Crystal & Case & Theory & Remark & Result \\
\hline
fluorinated β-Ga2O3(010), with 11.6 F per nm² & reaction Ga* + 3 F* + 3 Htfac(g) → Ga vacancy + Ga(tfac)3(g) + 3 HF(g) (tfac = trifluoroacetylacetonate) at a top Ga atom (originally bonded to 3 F and 2 O), 1.37 nm² cell & rev-vdW-DF2//r²SCAN+rVV10 & r2SCAN+rVV10 missed its lab check on which materials etch; the surface is metastable, as it has a lower form & total reaction energy per atom removed 2.97 eV \\
monoclinic HfO₂ & substitutional Ta on the Hf site neighboring substitutional Ba on the Hf site, overall spin moment 1 μB when the defect charge is -2, 2 μB when it is -3 & DD-r²SCAN & the spin is unsure; the pair isn't bound at some charges & transition level ε(-2/-3) measured from the VBM 6.08 eV; transition level ε(-2/-3) measured down from the CBM 0.50 eV \\
gas-phase reaction SiHCl(OH)₂ + H₂O → SiH(OH)₃ + HCl & - & ωB97M-V//ωB97X-D3(BJ) & - & enthalpy change from reactants to products at 298 K -10.4 kJ mol⁻¹; Gibbs free energy change for the reaction at 100 °C and 1 bar -7.7 kJ mol⁻¹; Gibbs free energy change for the reaction at 200 °C and 1 bar -7.1 kJ mol⁻¹; Gibbs free energy change for the reaction at 300 °C and 1 bar -6.5 kJ mol⁻¹; Gibbs free energy change for the reaction at 400 °C and 1 bar -6.1 kJ mol⁻¹ \\
amorphous InGaZnO4 & O atom (bonded to 2 In, 1 Ga and 1 Zn; 3.97 Å from the defect) at interstitial H (charge +1; as a hydroxyl; nearest metals Ga at 2.3 Å, In at 2.5 Å, Zn at 2.5 Å, In at 2.8 Å and In at 3.4 Å) & r²SCAN & not checked against measurements; a learned potential made the glass; includes a lasting rearrangement of the glass; without the cell's charged background, about 0.2 eV higher per unit of positive charge; with the core hole its sign may differ & O 1s binding energy shift without final-state effects, relative to the O average in the defect-free film -0.34 eV; initial-state O 1s core-level shift (CLS) from the same atom's binding energy in the pristine structure 0.09 eV \\